Calculated properties

compound; symmetry; system; theory; remark; result
amorphous SiO2 of low density; -; one H2O molecule, at one cell's lowest site, centred 2.99 Å from the nearest atom of the undisturbed glass, closest contact H to O 2.39 Å; rev-vdW-DF2 on r2SCAN+rVV10 geometries; "not checked against measurements; the glass is a bond-switching model"; E(host + dissolved gas) − E(host) − E(free gas) -0.47 eV
tetragonal WSi₂; I4/mmm; magnesium in an interstitial position; PBEsol on r2SCAN geometries; "not checked against measurements; may not be converged with the cell's size; it pushes an atom of Si off its site"; E_sol(Mg) vs. bulk Mg 6.79 eV